Simulation summary

Q: What does DFT (PBEsol) give for orthorhombic CrO3Y (100) (8.3 Å slab) (remark: not the ground state)?
A: The surface energy is 1.60 J/m².

Task: estimate the DFT (PBE) result for zinc-blende CdS (110) (16.5 Å slab).
Answer: surface energy 0.35 J/m²

Task: estimate the r2SCAN meta-GGA result for α-quartz GeO2 (0001) (7.6 Å slab).
Answer: surface energy 1.03 J/m²

Task: estimate the DFT (PBE) result for the (010) surface of TiMo (space group Cmmm) (11.5 Å film) (remark: doubtful: it includes the strain energy of another functional's geometry).
Answer: surface energy 2.17 J/m²

Task: estimate the EAM (force field) result for CoFeNiPt (110) (space group Pmm2) (8.4 Å slab).
Answer: surface energy 2.22 J/m²

Q: What does DFT-LDA give for CoNi3 (0001) (space group P6_3/mmc) (4.0 Å slab) (remark: doubtful: it includes the strain energy of another functional's geometry)?
A: The surface energy is 2.49 J/m².

Task: estimate the PET-OMat-S (machine-learned potential) result for AlSb (110) (space group Cmcm) (8.4 Å slab).
Answer: surface energy 0.30 J/m²

Task: estimate the r2SCAN meta-GGA result for NiZr2 (101) (space group I4/mcm) (10.0 Å slab) (remark: doubtful: it includes the strain energy of another functional's geometry).
Answer: surface energy 1.85 J/m²

Task: estimate the DFT (PBE) result for rock-salt CHf (001) (space group Fm-3m) (7.0 Å slab).
Answer: surface energy 1.75 J/m²
Experiment gives CHf (phase not stated) a mean surface energy of 1.825 J/m² (1773 K, multiphase equilibrium).

Q: What does PET-OMAD-S (machine-learned potential) give for CGe4Si3 (11-20) (space group P3m1) (9.5 Å slab)?
A: The surface energy is 0.86 J/m².

Q: What does PET-OMAD-S (machine-learned potential) give for B2NP (11-20) (space group R3m) (4.3 Å slab)?
A: The surface energy is 1.14 J/m².

Task: estimate the PET-MAD-S 1.6 (machine-learned potential) result for GaInS3 (10-10) (space group R32) (5.6 Å slab).
Answer: surface energy 0.09 J/m²

Task: estimate the DFT (PBE) result for ordered Ba0.5Sr0.5ZnOS (010) (space group Amm2) (3.9 Å slab) (remark: doubtful: it includes the strain energy of another functional's geometry).
Answer: surface energy 0.63 J/m²

Q: What does PET-MAD-S 1.6 (machine-learned potential) give for wurtzite AlP (10-10) (10.0 Å slab)?
A: The surface energy is 0.89 J/m².

Q: What does DFT (PBE) give for the (110) surface of CoCuAl (space group F-43m) (5.9 Å film) (remark: doubtful)?
A: The surface energy is 1.20 J/m².

Q: What does rSCAN give for a (010)-oriented surface of löllingite (As2Fe) (11.7 Å slab) (remark: doubtful: it includes the strain energy of another functional's geometry)?
A: The surface energy is 1.40 J/m².

Q: What does DFT (PBE) give for CNTaTi (11-20) (space group R3m) (9.2 Å slab) (remark: doubtful: it includes the strain energy of another functional's geometry)?
A: The surface energy is 2.97 J/m².

Task: estimate the DFT (PBE) result for Bi2MgTiZr2 (100) (space group Immm) (4.2 Å slab).
Answer: surface energy 0.94 J/m²

Q: What does DFT (PBEsol) give for Pd2Si (10-10) (space group P-62m) (16.8 Å slab)?
A: The surface energy is 1.74 J/m².

Q: What does MACE-MPA-0 (machine-learned potential) give for CaCo4Si4Zr (010) (space group C2/m) (7.6 Å slab)?
A: The surface energy is 1.95 J/m².

Task: estimate the DFT (PBE) result for AgSe2Sn (11-20) (space group R-3m) (4.1 Å slab).
Answer: surface energy 0.27 J/m²

Task: estimate the DFT (PBEsol) result for the (111) surface of Cu (space group Fm-3m) (4.2 Å film).
Answer: surface energy 2.08 J/m²
As measured, Cu (Fm-3m) has a mean surface energy of 1.78 J/m².

Task: estimate the MACE-MPA-0 (machine-learned potential) result for the (11-20) surface of Zr2CN (space group R-3m) (9.8 Å film).
Answer: surface energy 2.81 J/m²

Task: estimate the MACE-MPA-0 (machine-learned potential) result for the (11-20) surface of GdEuO2 (space group R3m) (7.7 Å film).
Answer: surface energy 0.59 J/m²

Q: What does WC give for Na4S4Sn (001) (space group P-42_1c) (3.5 Å slab) (remark: doubtful: it includes the strain energy of another functional's geometry)?
A: The surface energy is 0.37 J/m².

Task: estimate the AM05 result for PdPtSi2 (100) (space group Pmn2_1) (7.1 Å slab) (remark: doubtful: it includes the strain energy of another functional's geometry).
Answer: surface energy 1.64 J/m²

Q: What does DFT (PBEsol) give for Fe2MnNi3 (001) (space group P2/m) (12.2 Å slab)?
A: The surface energy is 2.53 J/m².

Task: estimate the DFT (PBE) result for the (100) surface of Na2Au3 (space group Immm) (4.8 Å film).
Answer: surface energy 0.61 J/m²

Q: What does MACE-MPA-0 (machine-learned potential) give for the (100) surface of FeB-type HfSi (space group Pnma) (3.4 Å film)?
A: The surface energy is 2.24 J/m².

Q: What does PET-MAD-S 1.6 (machine-learned potential) give for GaIn2P2Sb (11-20) (space group P3m1) (6.4 Å slab)?
A: The surface energy is 0.55 J/m².

Q: What does PET-OMat-S (machine-learned potential) give for FePdV2 (110) (space group P4/mmm) (5.7 Å slab)?
A: The surface energy is 2.29 J/m².

Q: What does vdW-DF give for InNaSe2 (11-20) (space group R-3m) (6.0 Å slab) (remark: doubtful: it includes the strain energy of another functional's geometry)?
A: The surface energy is 0.47 J/m².